DFT results

- ordered WSe₁.₇₅Te₀.₂₅ in P3m1, #156, neutral vacancy on the W sublattice (site 2 of 4), 36-atom supercell: PBE+D3(BJ) mean outward shift of the defect site's first shell of neighbours -0.013 Å, largest shift of a host atom 0.049 Å
- Pt₂Si in I4/mmm, #139, Ga atom occupying a Si lattice site, 1/8 substitution: PBEsol (remark: doubtful: the cells may differ in a second way, such as a distortion that only some of them made, so their differences needn't come from the stated change) lattice constant a 4.045 Å, lattice constant c 5.631 Å, mean distance from the doped site to its 8 nearest neighbours 2.512 Å, change in volume per atom 0.336 %
- ScInGa2O6 in Cm: PBEsol mean distance from In to its 6 nearest neighbours 2.170 Å, mean distance from Sc to its 6 nearest neighbours 2.124 Å
- karrooite (MgTi2O5) in Cmcm, (001) surface, 5.1 Å film: PBE electron affinity 3.3 eV
- B₄N₃P in R3̄m, #166, nanosheet, thickness of 3 layers: r2SCAN+D3(BJ) calculated smallest direct gap 3.440 eV
- V₂Fe₂BiSb in P4̄m2, #115: SevenNet-0 (machine-learned potential) volume 17 Å³ per atom
- HfZr3CN3 in R3m, neutral Hf vacancy, 32-atom cell: PBEsol mean outward shift of the defect site's first shell of neighbours 0.120 Å, largest shift of a host atom 0.127 Å
- antifluorite K₂PtBr₆(111) surface, film thickness 17.3 Å: r²SCAN electron affinity 5.1 eV
- CuO(101) surface in P4₂/mmc, #131, film thickness 7.5 Å: PET-OMat-S (machine-learned potential) surface energy 0.7 J/m²
- In8PN3As4 in R3m: r²SCAN (remark: doubtful: it includes the strain energy of another functional's geometry) energy of mixing from In2PAs and In2NAs in the R3m structure 18.67 meV/atom
- SnO₂(0001) surface in P3₂21, #154, film thickness 10.6 Å: PBE electron affinity 5.7 eV [experimental value: SnO2 (P42/mnm): electron affinity = 4.8 eV]
- ordered Ba₀.₅Ca₀.₅TiO₃ in P4/mmm, #123: PBE lattice constant a 3.954 Å, lattice constant c 7.893 Å, density 4.968 g/cm³, mean distance to the nearest neighbour 2.119 Å, mean distance from Ba to its 12 nearest neighbours 2.845 Å
- La₂MnFeSn₂ in P4̄m2, #115: PBE lattice constant a 4.630 Å, lattice constant c 7.161 Å, density 6.771 g/cm³, mean distance to the nearest neighbour 2.899 Å, mean distance from Fe to its 4 nearest neighbours 2.754 Å
- ordered NaTa₀.₅Nb₀.₅O₃ in Fm3̄m, #225: PBEsol volume 12 Å³ per atom
- HfSSe in P3m1, #156, nanosheet, thickness of 2 layers: HSE06@PBE (remark: doubtful) electron affinity 4.7 eV
- MgCdTe2 in P3m1: HSE06@PBE calculated smallest direct gap 2.100 eV
- MgCdI4 in C2/m, sheet, 2 layers: PBE+D3(BJ) mean distance to the nearest neighbour 2.938 Å, height between the outermost atoms 10.30 Å, mean spacing of the layers 6.857 Å
- Al₆AsPN₄ in Cm, #8: PBE mean electron effective mass 0.37 electron masses
- Zr3TiSe8 in Pmm2: PBE+D3(BJ) calculated smallest direct gap 0.480 eV
- AlBNSb(112̄0) surface in R3m, #160, film thickness 6.8 Å: LDA ionization potential 4.5 eV
- tetragonal NiZn(110) surface, film thickness 5.7 Å: r²SCAN surface energy 1.8 J/m²
- VTaC₂ in R3̄m, #166, W atom occupying a vanadium lattice site, 14.3% W doping: PBEsol density of states within about 0.4 eV of the Fermi level 0.405 states/eV per atom
- Na₃BSeS₂ in C2/c, #15: LDA (remark: doubtful) hole mass (harmonic mean over directions) 1.493 m_e
- cinnabar HgTe(101̄0) surface, film thickness 15.1 Å: PBE ionization potential 5.2 eV [experimental value: HgTe (F-43m): ionisation energy = 5.5 eV (photoelectric threshold)]